Calculations on Ca-site Y in tetragonal CaLa2S4 in I-42d, #122 (1 in 4) with DFT (r2SCAN) (remark: doubtful) yield a substitution energy of 0.56 eV.